crystal  space group  case  method  remark  result
tetragonal ZrSiO4 (zirconium silicate)  No. 141  N atom occupying an O lattice site neighboring an Y atom occupying a Zr lattice site (N_O–Y_Zr), charge 0, spin 1, about Cs symmetry, nucleus: O with 1 Si at 1.58 Å, 1 Zr at 2.16 Å and 1 Y at 2.38 Å, 2.61 Å from the atom with the most spin  DD-PBE0 on HSE06 geometries  -  isotropic ¹⁷O hyperfine constant A_iso -3.00 MHz; anisotropic part b of the ¹⁷O hyperfine interaction (A∥ = a_iso + 2b) -2.85 MHz; eQV_zz/h at the ¹⁷O nucleus -3.03 MHz; atomic spin population (Voronoi partitioning) 0.043 electrons
2H-MoSe2 (P63/mmc) with a substitutional Sn_Mo density of 6.7×10²⁰ cm⁻³ (4.17% of the Mo sublattice)  -  bulk layered crystal, periodic array of neutral dopants, at the undoped r2SCAN+rVV10 lattice, no spin-orbit coupling  TASK on r2SCAN+rVV10 geometries  not checked against measurements  valence-band shift ΔEv relative to the undoped crystal, aligned at the host cores -0.079 eV; spectral weight retained by the valence band edge 53 %; Sn character of the VBM 4.1 %; exchange splitting of the valence band maximum (minority minus majority spin) 0.135 eV; ΔE_CBM (doped minus undoped, host cores aligned) -0.016 eV; conduction-band-edge spectral weight after doping 77 %
amorphous ternary oxide containing gallium and zinc in a mole ratio of 1 to 5  -  Zn atom (with a share of the trapped electrons; neighbours O at 1.99, 2.03 and 2.13 Å; nearest metal Ga at 2.47 Å; 2.48 Å from the defect) at interstitial H (charge -1; as a hydroxyl; nearest metals Zn at 2.4 Å, Ga at 2.4 Å, Zn at 2.5 Å, Zn at 2.7 Å and Zn at 2.7 Å)  r2SCAN meta-GGA  not checked against measurements; a learned potential made the glass; metals trap two of the electrons, and in HSE06 such forms are almost never as stable as charge +1; includes a lasting rearrangement of the glass; without the cell's charged background, about 0.2 eV higher per unit of positive charge; with the core hole its sign may differ  initial-state Zn 1s binding energy relative to the average for zinc in the defect-free film 0.68 eV; change in the atom's initial-state Zn 1s binding energy on introducing the defect 0.95 eV
zincite (zinc oxide)  -  Na atom occupying a Zn lattice site neighboring a Na atom occupying a Zn lattice site (Na_Zn–Na_Zn), in its lowest form at each charge  HSE06 hybrid DFT  the pair may not be bound; not checked against measurements  relaxation volume in charge state -2 with the Fermi level at the valence band maximum 10.6 Å3; relaxation volume in charge state -2 with the Fermi level at the conduction band minimum 5.4 Å3; sensitivity of the defect formation energy to biaxial tensile strain in the (001) plane, charge state -2, electron chemical potential at the VBM -118 meV/%; strain derivative of the defect formation energy for uniaxial stress along [100] (tensile strain positive), charge state -2, EF at the VBM, minimum over defect orientations -34 meV/%; max. dE_f/dε over orientations (uniaxial stress ∥ [100], tensile ε > 0, q = -2, EF = E_VBM) -33 meV/%
the aqueous cleavage of the Ge-O bond of Ge(GeH3)2(OH)-OGeH3 (a cluster model of germanium's native oxide) by acid hydrolysis with H3O⁺  -  3 further explicit waters, etchant at 1 mol/L, associative path  ωB97M-V/C-PCM//B3LYP-D4  this method missed its lab check; the change with temperature is unreliable  log10(k_Eyring/s⁻¹) per bond at 80 °C with 1 mol/L etchant 4.4; log10(k_Eyring/s⁻¹) per bond at 160 °C with 1 mol/L etchant 4.1
bare Al(111)  -  ordered monolayer of the alcohol C4H10O (R-OH → RO* + ½ H2, R = butyl), 4.84 molecules per nm², 1 per cell  rev-vdW-DF2  this kind of calculation missed its lab check  monolayer thickness (top atom of the uncoated surface to top atom of the molecules, excluding H) 6.0 angstrom
solid C10H24B2N4 (SMILES CN(C)B(C#CB(N(C)C)N(C)C)N(C)C)  -  molecular crystal, space group P-1, 4 formula units per primitive cell  PBE0-D4//rev-vdW-DF2  the same calculation in rev-vdW-DF2 missed its lab check on differences between like compounds  ΔE_sub (static, no vibrations) 102.5 kJ/mol; enthalpy of sublimation at 298 K, estimated as the static sublimation energy minus 2RT 97.6 kJ/mol; D4 London dispersion contribution to the sublimation energy (no vibrations) 116.1 kJ/mol
C  Fd-3m  Y on C's site, charge 0, spin 1/2, about Cs symmetry, nucleus: C with 4 C at 1.51 to 1.56 Å, 2.2 Å from the atom with the most spin, mean of 2 alike  DD-PBE0 on HSE06 geometries  -  isotropic ¹³C hyperfine coupling constant 25.3 MHz; anisotropic ¹³C HFC A_aniso (A∥ = A_iso + 2A_aniso) 2.63 MHz; atomic spin population (Voronoi partitioning) 0.022 electrons
MgO  Fm-3m  interstitial O, net spin 1 μB at charge +1 and 0 μB at charge 0  r2SCAN meta-GGA  from an extrapolated curve; such values missed their lab check  structural relaxation energy of the q = +1 state from the atomic positions of the q = 0 state 0.75 eV; Huang–Rhys factor in charge state +1, starting from the geometry of charge state 0 12
amorphous ternary oxide containing indium and gallium in a mole ratio of 1 to 5  -  O atom (bonded to 3 Ga at 1.86 to 1.93 Å), defect-free, quenched sample 6  r2SCAN meta-GGA  such values missed their lab check; a learned potential made the glass  ¹⁷O quadrupolar coupling constant C_Q 5.63 MHz; quadrupolar asymmetry parameter ηQ 0.31
4H-SiC  P63mc  Mg on Si's site next to interstitial C, 4H polytype, charge -1, spin 1/2, on the quasi-cubic site of Si, about Cs symmetry, nucleus: Si with 4 C at 1.78 to 1.87 Å, 1.78 Å from the atom with the most spin, mean of 2 alike  HSE06 hybrid DFT  -  atomic spin population (Voronoi partitioning) 0.052 electrons; integrated s spin density inside the atomic PAW sphere 0.011 electrons; p-orbital spin population in the atom's PAW sphere 0.031 electrons; d-orbital spin population in the atom's PAW sphere 0.005 electrons
clean Pt(111)  -  C atom (in C2H5Zn; bonded to 2 H, C and Zn) of the adsorbed product of the step ZnEt2 → ZnEt* + Et*, coverage 0.94 per nm²  r2SCAN ΔSCF on r2SCAN+rVV10 geometries  not checked against measurements; the program warned about the relaxation's electronic state; the product may have lower forms  core-level C 1s binding-energy shift (relative to C bonded to 2 H, C and Zn in gaseous ZnEt2, after adding the adsorbate-free surface's work function) -0.99 eV; initial-state part of the C 1s shift (relative to C bonded to 2 H, C and Zn in gaseous ZnEt2, after adding the adsorbate-free surface's work function) 1.26 eV; final-state (screening) part of the C 1s shift (relative to C bonded to 2 H, C and Zn in gaseous ZnEt2, after adding the adsorbate-free surface's work function) -2.25 eV